DFT results

Task: estimate the vdW-DF3-opt2 result for BaMg2PNO8 (space group P3) (remark: doubtful).
Answer: hole mass (harmonic mean over directions) 2.958 m_e